With RPBE, we obtain for three-coordinated Ge defect (2 × Ge, 1 × O neighbors) near the interface of Ge(001) with GeO2 (0.9 Å into the Ge from interface 1, total charge 0, reaction: Ge-H + H2O → Ge-OH + H2) (remark: one path at one site in one model; an end point may not be fully relaxed; the products have a lower arrangement; not checked against measurements) an E_final − [E(isolated neutral passivated site) + E(H2O, gas)] of 1.29 eV.
Calculations on a near-interface Si dangling bond with three Si neighbours in HfO2/SiO2/Si(001) (0.6 Å into the Si from interface 4, the lower (001) face of Si against SiO2, total charge 0, reaction: Si-H + H2O → Si-OH + H2) with HISS (remark: one path at one site in one model; an end point may not be fully relaxed; the products have a lower arrangement; not checked against measurements) yield an E_final − [E(isolated neutral passivated site) + E(H2O, gas)] of 0.29 eV.